Calculated properties

| Crystal | Space group | Case | Theory | Result |
|---|---|---|---|---|
| ordered HfSe0.25S1.75 | - | ultrathin sheet | LDA | ionization energy 6.31 eV |
| Ge2SiC | P3m1 | (11-20) surface, 7.1 Å film | PBEsol | ⟨dNN⟩ 2.014 Å; distance between the top and bottom atomic planes of the slab 6.838 Å; separation of the closest pair of atoms 1.805 Å |